When Cd4TeSSe2 (Cm) (1 + 1 superlattice) is calculated with PBE, the cell volume per atom is 24.3 A^3/atom.
When In3AlP4 (Amm2) is calculated with MACE-MPA-0+D3(BJ) (machine-learned potential), the cell volume per atom is 24.4 A^3/atom.